Simulation summary

reaction MoCp(CO)2(NO)* → MoCp(CO)(NO)* + CO* on Mo(321) precovered with 1.8 (Cp) per nm², slab area 1.67 × 10⁻¹⁴ cm² per cell
functional: rev-vdW-DF2
remark: this method missed its lab check on clean surfaces' barriers
transition-state energy relative to the gas-phase reactant: -5.19 eV
ΔE_a,app (covered − clean), with gas-phase reference states: 0.63 eV

the reaction RuCp2* → Ru(cyclo[CCHCHCHCH])(Cp)* + H* on Ru(0001) precovered with 10.1 O per nm², 1.59 nm² cell
functional: RPBE//rev-vdW-DF2
remark: the barrier may be too low, as DFT didn't follow the whole path; any barrier to entering the layer is left out
transition-state energy relative to the gas-phase reactant: 1.10 eV

dissociation of adsorbed RhCl(PF₃)₂ into adsorbed Rh(PF₃)₂ and Cl on Cl-precovered Rh(111) (6.4 Cl atoms per nm²), slab area 1.57 × 10⁻¹⁴ cm² per cell
functional: optB88-vdW//rev-vdW-DF2
remark: the same calculation in rev-vdW-DF2 missed its lab check on clean surfaces' barriers; any barrier to entering the layer is left out
transition-state energy relative to the gas-phase reactant: -1.70 eV